Computed values

Formula & Space group & Theory & Enthalpy of formation [eV per atom] \\
\hline
orthorhombic PbSn$_3$Se$_4$ & Cmmm & revTPSS & -0.5 \\
orthorhombic BaSrZnAs$_2$ & Cmc2$_1$ & DFT-PBEsol & -1.0 \\